DFT results

| Crystal | Space group | Theory | Result | measured |
|---|---|---|---|---|
| monoclinic KNa$_{2}$SnF$_{8}$ | No. 10 | r2SCAN shifted to the HSE06 gap | refractive index at 589 nm (at 15° from c) 1.34; refractive index at 589 nm (along b) 1.35; refractive index at 589 nm (at 16° from a) 1.49 | - |
| orthorhombic Li$_{2}$PdP$_{2}$O$_{7}$ | No. 74 | r2SCAN shifted to the HSE06 gap | refractive index at 589 nm (along a) 1.67; refractive index at 589 nm (along b) 1.74; refractive index at 589 nm (along c) 1.75 | - |
| monoclinic NaLi$_{3}$Pa$_{2}$Te$_{6}$ | No. 12 | r2SCAN+rVV10 shifted to the HSE06 gap | refractive index at 589 nm (at 9° from c) 2.85; refractive index at 589 nm (at 26° from a) 3.01; refractive index at 589 nm (at 16° from b) 3.03 | - |
| monoclinic Fe$_{2}$CrO$_{5}$ | No. 15 | r2SCAN+U shifted to the HSE06 gap | refractive index at 589 nm (along b) 2.89; refractive index at 589 nm (at 31° from c) 3.07; refractive index at 589 nm (at 53° from a) 3.40 | - |
| KFeInH6 | P312 | r2SCAN shifted to the HSE06 gap | refractive index at 589 nm (across c) 2.12; refractive index at 589 nm (along c) 1.82 | - |
| hexagonal lead(II) selenide | No. 194 | r2SCAN+rVV10 shifted to the HSE06 gap | refractive index at 589 nm (across c) 3.57; refractive index at 589 nm (along c) 5.21 | PbSe (Fm-3m): refractive index 4.74 (at 10420 nm); PbSe (rock salt, Fm-3m): refractive index 4.8 (300 K) |
| orthorhombic Ti$_{2}$VO$_{6}$ | No. 58 | r2SCAN+U shifted to the HSE06 gap | refractive index at 589 nm (along a) 2.36; refractive index at 589 nm (along b) 2.54; refractive index at 589 nm (along c) 2.33 | - |
| C9H14BrCl3 | P-1 | r2SCAN+rVV10 shifted to the HSE06 gap | refractive index at 589 nm (along b) 1.68; refractive index at 589 nm (along c) 1.72; refractive index at 589 nm (perpendicular to the bc plane) 1.78 | - |
| trigonal FrK$_{2}$At$_{3}$ | No. 164 | r2SCAN shifted to the HSE06 gap + SOC | refractive index at 589 nm (across c) 1.93; refractive index at 589 nm (along c) 1.94 | - |
| KInSbH | R3m | r2SCAN+rVV10 shifted to the HSE06 gap | refractive index at 589 nm (across c) 3.35; refractive index at 589 nm (along c) 2.63 | - |
| monoclinic FrAlF$_{4}$·2H$_{2}$O | No. 15 | r2SCAN shifted to the HSE06 gap | refractive index at 589 nm (along b) 1.46; refractive index at 589 nm (nearly perpendicular to the ab plane) 1.47; refractive index at 589 nm (at 9° from a) 1.47 | - |
| monoclinic Cs$_{2}$Pb$_{2}$TeS$_{2}$ | No. 12 | r2SCAN shifted to the HSE06 gap + SOC | refractive index at 589 nm (at 52° from c) 2.43; refractive index at 589 nm (along b) 2.31; refractive index at 589 nm (at 23° from a) 2.42 | - |
| YAgCl4 | P2/m | r2SCAN+rVV10 shifted to the HSE06 gap | refractive index at 589 nm (at 16° from a) 1.80; refractive index at 589 nm (along b) 1.87; refractive index at 589 nm (at 11° from c) 1.87 | - |
| tetragonal HgThV$_{2}$O$_{8}$ | No. 119 | r2SCAN shifted to the HSE06 gap | refractive index at 589 nm (across c) 2.15; refractive index at 589 nm (along c) 2.29 | - |
| triclinic PdSeICl | No. 2 | r2SCAN+rVV10 shifted to the HSE06 gap | refractive index at 589 nm (at 34° from b) 3.96; refractive index at 589 nm (at 41° from a) 4.04; refractive index at 589 nm (at 24° from c) 5.14 | - |
| orthorhombic Na$_{2}$PHS$_{4}$ | No. 31 | r2SCAN+rVV10 shifted to the HSE06 gap | refractive index at 589 nm (along a) 2.01; refractive index at 589 nm (along b) 2.00; refractive index at 589 nm (along c) 1.97 | - |
| monoclinic KAuBr$_{4}$ | No. 14 | r2SCAN+rVV10 shifted to the HSE06 gap | refractive index at 589 nm (along a) 2.28; refractive index at 589 nm (along b) 2.71; refractive index at 589 nm (perpendicular to the ab plane) 2.81 | refractive index 2.18 (at 589 nm, middle principal value) |
| AgHg2PO4 | Pbam | r2SCAN shifted to the HSE06 gap | refractive index at 589 nm (along a) 2.24; refractive index at 589 nm (along b) 2.13; refractive index at 589 nm (along c) 2.40 | - |
| monoclinic Na$_{3}$ErY$_{2}$S$_{6}$ | No. 12 | r2SCAN shifted to the HSE06 gap | refractive index at 589 nm (perpendicular to the ab plane) 2.21; refractive index at 589 nm (along a) 2.34; refractive index at 589 nm (along b) 2.34 | - |
| C11H4F3NS | P-1 | r2SCAN+rVV10 shifted to the HSE06 gap | refractive index at 589 nm (nearly perpendicular to the bc plane) 1.53; refractive index at 589 nm (at 25° from b) 2.04; refractive index at 589 nm (at 34° from c) 2.26 | - |
| SrTa2N4 | Cmcm | r2SCAN shifted to the HSE06 gap | refractive index at 589 nm (along a) 3.96; refractive index at 589 nm (along b) 3.00; refractive index at 589 nm (along c) 3.40 | - |
| Nb3SCl7 | P3m1 | r2SCAN+rVV10 shifted to the HSE06 gap | refractive index at 589 nm (across c) 2.18; refractive index at 589 nm (along c) 2.53 | - |
| orthorhombic SrAg$_{2}$GeSe$_{4}$ | No. 23 | r2SCAN+rVV10 shifted to the HSE06 gap | refractive index at 589 nm (along a) 3.11; refractive index at 589 nm (along b) 3.11; refractive index at 589 nm (along c) 2.77 | - |
| hexagonal molybdenum diselenide | No. 187 | r2SCAN+rVV10 shifted to the HSE06 gap | refractive index at 589 nm (across c) 4.70; refractive index at 589 nm (along c) 3.30 | MoSe2 (2H, P63/mmc): refractive index 4.22 (single crystal, in the basal plane, 77 K, long-wavelength limit, n-type), refractive index 4.83 (at 750 nm, Kramers-Kronig reflectivity) |
| rhombohedral Rb$_{3}$LuCl$_{6}$ | No. 148 | r2SCAN+rVV10 shifted to the HSE06 gap | refractive index at 589 nm (across c) 1.63; refractive index at 589 nm (along c) 1.62 | - |
| orthorhombic AcAg$_{2}$BSe$_{4}$ | No. 23 | r2SCAN shifted to the HSE06 gap | refractive index at 589 nm (along a) 3.11; refractive index at 589 nm (along b) 3.20; refractive index at 589 nm (along c) 2.99 | - |
| orthorhombic Ac$_{2}$FeN$_{3}$ | No. 71 | r2SCAN shifted to the HSE06 gap | refractive index at 589 nm (along a) 2.90; refractive index at 589 nm (along b) 4.37; refractive index at 589 nm (along c) 3.79 | - |
| monoclinic MnO(PO$_{4}$) | No. 15 | r2SCAN+U shifted to the HSE06 gap | refractive index at 589 nm (at 6° from b) 2.26; refractive index at 589 nm (at 6° from a) 2.31; refractive index at 589 nm (nearly perpendicular to the ab plane) 2.37 | - |
| Mg7Mn5O12 | P3m1 | r2SCAN+U shifted to the HSE06 gap | refractive index at 589 nm (across c) 1.89; refractive index at 589 nm (along c) 1.91 | - |
| monoclinic K$_{2}$FePu$_{3}$O$_{12}$ | No. 12 | r2SCAN shifted to the HSE06 gap | refractive index at 589 nm (at 8° from a) 2.58; refractive index at 589 nm (nearly perpendicular to the ab plane) 2.69; refractive index at 589 nm (along b) 3.37 | - |
| C17H18N2O | P21 | r2SCAN+rVV10 shifted to the HSE06 gap | refractive index at 589 nm (at 48° from c) 1.71; refractive index at 589 nm (at 25° from a) 1.74; refractive index at 589 nm (along b) 1.87 | - |
| C6H18Cl2N2O2Zn | P21 | r2SCAN+rVV10 shifted to the HSE06 gap | refractive index at 589 nm (along b) 1.57; refractive index at 589 nm (nearly perpendicular to the bc plane) 1.57; refractive index at 589 nm (at 8° from c) 1.60 | - |